DFT results

NiSi in Pnma, freestanding 0.84-nm-thick (001)-oriented thin film, slab of 12 atomic layers cleaved to leave Si 0.59 Å above the underlying Ni plane on each face, upper face carrying an ordered array of 5.9 Cl adatoms per nm²; r2SCAN (remark: not checked against measurements); adsorption energy per Cl atom (against ½ Cl2, negative if bound, without zero-point energy) -2.45 eV
Rh in Fm-3m, free-standing 0.76 nm thick (100) film, 4 atomic layers, with 6.9 Cl atoms/nm² adsorbed in an ordered layer on the top face; PBEsol on rescaled r²SCAN geometries (remark: not checked against measurements); adsorption energy per Cl atom (against ½ Cl2, negative if bound, without zero-point energy) -2.24 eV
Mo in Im-3m, freestanding 1.12-nm-thick (110)-oriented thin film, slab of 5 atomic layers, ordered Cl adlayer (7.1 atoms/nm²) on the top surface; r2SCAN (remark: not checked against measurements; the adsorbed atoms are so close that they probably repel and overlap); adsorption energy per Cl atom (against ½ Cl2, negative if bound, without zero-point energy) -2.86 eV
CoSi2 in Fm-3m, free-standing 0.71 nm thick (100) film, 5 atomic layers, both faces Si-terminated, with 7.1 Cl atoms/nm² adsorbed in an ordered layer on the top face; RPBE on rescaled r²SCAN geometries (remark: not checked against measurements); adsorption energy per Cl atom (against ½ Cl2, negative if bound, without zero-point energy) -1.79 eV
AlIr in Pm-3m, freestanding 1.06-nm-thick (110)-oriented thin film, slab of 5 atomic layers, ordered Cl adlayer (7.9 atoms/nm²) on the top surface; RPBE on rescaled r²SCAN geometries (remark: not checked against measurements; the adsorbed atoms are so close that they probably repel and overlap); adsorption energy per Cl atom (against ½ Cl2, negative if bound, without zero-point energy) -1.35 eV
MoP in P-6m2, freestanding 0.84-nm-thick (10-10)-oriented thin film, asymmetric slab of 6 atomic layers, ordered Cl adlayer (9.7 atoms/nm²) on the P-terminated top surface; PBEsol on rescaled r²SCAN geometries (remark: not checked against measurements; the adsorbed atoms are so close that they probably repel and overlap); adsorption energy per Cl atom (against ½ Cl2, negative if bound, without zero-point energy) -1.22 eV
NiSi2 in Fm-3m, free-standing 1.24 nm thick (111) film, 12 atomic layers, both faces Si-terminated and cut 0.78 Å above the next Ni layer, with 8 Cl atoms/nm² adsorbed in an ordered layer on the top face; PBEsol on rescaled r²SCAN geometries (remark: not checked against measurements); adsorption energy per Cl atom (against ½ Cl2, negative if bound, without zero-point energy) -1.92 eV